Computed values

Sc2IrO6 [P42/mnm], at 300 K; r²SCAN; frequency below which heat is carried in 100 nm grains (50%): 93 cm-1; frequency below which heat is carried in 100 nm grains (90%): 219 cm-1
Ho2Se3 [Fddd, #70], at 300 K; r2SCAN+rVV10; frequency below which heat is carried in 100 nm grains (50%): 41 cm-1; frequency below which heat is carried in 100 nm grains (90%): 96 cm-1
CdIn4As4Se [R3m, #160], at 600 K; r2SCAN+rVV10; frequency below which heat is carried in 100 nm grains (50%): 48 cm-1; frequency below which heat is carried in 100 nm grains (90%): 103 cm-1
Sm2SnS5 [Pbam, #55], at 600 K; r²SCAN; frequency below which heat is carried in 100 nm grains (50%): 70 cm-1; frequency below which heat is carried in 100 nm grains (90%): 152 cm-1
Sr3In2Ge3O12 [Ia-3d], at 600 K; r²SCAN; frequency below which heat is carried in 100 nm grains (50%): 64 cm-1; frequency below which heat is carried in 100 nm grains (90%): 176 cm-1
BiMnO3 [Pnma], at 300 K; r2SCAN+U; frequency below which heat is carried in 100 nm grains (50%): 84 cm-1; frequency below which heat is carried in 100 nm grains (90%): 396 cm-1
ordered ZrTe0.5S1.5 [C2/m, #12], at 600 K; r2SCAN+rVV10; frequency below which heat is carried in 100 nm grains (50%): 49 cm-1; frequency below which heat is carried in 100 nm grains (90%): 125 cm-1
Sr5(O2)(PO4)3 [P6_3/m, #176], at 300 K; r²SCAN; frequency below which heat is carried in 100 nm grains (50%): 57 cm-1; frequency below which heat is carried in 100 nm grains (90%): 204 cm-1
BiIn2GaS6 [P2_1/m, #11], at 300 K; r2SCAN+rVV10; frequency below which heat is carried in 100 nm grains (50%): 48 cm-1; frequency below which heat is carried in 100 nm grains (90%): 140 cm-1
Co21Ge2B6 [Fm-3m, #225], at 600 K; r²SCAN; frequency below which heat is carried in 100 nm grains (50%): 71 cm-1; frequency below which heat is carried in 100 nm grains (90%): 209 cm-1
Na3Mg(CO3)(PO4) [P2_1/m, #11], at 300 K; r²SCAN; frequency below which heat is carried in 100 nm grains (50%): 71 cm-1; frequency below which heat is carried in 100 nm grains (90%): 222 cm-1
Pt6Si5 [P2_1/m, #11], at 300 K; r²SCAN; frequency below which heat is carried in 100 nm grains (50%): 46 cm-1; frequency below which heat is carried in 100 nm grains (90%): 117 cm-1